Simulation summary

| compound | system | functional | remark | thermochemical threshold Eth(0 K) [eV] |
|---|---|---|---|---|
| gas-phase dissociative electron attachment e⁻ + Ta(NMe2) → Ta + NMe2⁻ | - | B2GP-PLYP-D3(BJ)//ωB97X-D3(BJ) | not checked against measurements; spin-contaminated; an atom's spin-orbit lowering may be too small | 3.15 |
| the gas-phase dissociative ionization e⁻ + PtOF → PtF + O⁺ + 2 e⁻ | - | PBE0-D3(BJ)//ωB97X-D3(BJ) | not checked against measurements; a ground state's spin is unsure | 18.22 |
| gas-phase dissociative electron attachment e⁻ + InMe(nPr) → InMe + nPr⁻ | - | r2SCAN-D4//ωB97X-D3(BJ) | not checked against measurements | 1.10 |
| gas-phase dissociative electron attachment e⁻ + SiCl(OMe) → SiCl⁻ + OCH3 | - | PBE0-D3(BJ)//ωB97X-D3(BJ) | not checked against measurements | 3.26 |
| the gas-phase dissociative electron attachment e⁻ + Ge(allyl)Me3 → GeMe3⁻ + allyl | - | B2GP-PLYP-D3(BJ)//ωB97X-D3(BJ) | not checked against measurements | 1.66 |
| CF2CBr + F⁺ + 2e⁻ channel in the electron ionization of gas-phase C2F3Br | parent molecule: bromotrifluoroethylene | PBE0-D3(BJ)//ωB97X-D3(BJ) | - | 22.34 |
| gas-phase ion-pair formation e⁻ + TiCp(NH2)2 → Ti(NH2)2⁺ + Cp⁻ + e⁻ | - | r2SCAN-D4//ωB97X-D3(BJ) | not checked against measurements | 8.77 |
| e + RuI2(CO)2 → I + RuI(CO)2+ + 2e (dissociative ionization, gas phase) | - | PBE0-D3(BJ)//ωB97X-D3(BJ) | not checked against measurements | 10.54 |
| gas-phase dissociative ionization e⁻ + PdMe → Pd + CH3⁺ + 2 e⁻ | - | B2GP-PLYP-D3(BJ)//ωB97X-D3(BJ) | not checked against measurements | 11.56 |
| gas-phase dissociative electron attachment e⁻ + TaF5(OMe2) → TaF5⁻ + Me2O | - | r2SCAN-D4//ωB97X-D3(BJ) | not checked against measurements | 0.04 |
| formation of the BH2⁺/CF3⁻ ion pair in electron collisions with free BH2(CF3) molecules | - | B2GP-PLYP-D3(BJ)//ωB97X-D3(BJ) | not checked against measurements | 10.86 |
| gas-phase dissociative electron attachment e⁻ + Sn(allyl)Me3 → SnMe3⁻ + allyl | - | ωB97M-V//ωB97X-D3(BJ) | not checked against measurements | 0.78 |
| gas-phase dissociative ionization e⁻ + Hf(NEt2) → Hf⁺ + NEt2 + 2 e⁻ | - | ωB97M-V//ωB97X-D3(BJ) | not checked against measurements; spin-contaminated; an atom's spin-orbit lowering may be too small | 10.28 |
| gas-phase dissociative ionization e⁻ + GaH2(SMe) → GaH(SMe)⁺ + H + 2 e⁻ | - | ωB97M-V//ωB97X-D3(BJ) | not checked against measurements | 10.19 |
| gas-phase dissociative ionization e⁻ + CuCp(SMe2) → Cu(SMe2)⁺ + Cp + 2 e⁻ | - | B2GP-PLYP-D3(BJ)//ωB97X-D3(BJ) | not checked against measurements | 9.16 |
| the gas-phase dissociative ionization e⁻ + As(NCO)3 → As(NCO)2 + NCO⁺ + 2 e⁻ | - | B2GP-PLYP-D3(BJ)//ωB97X-D3(BJ) | not checked against measurements | 15.09 |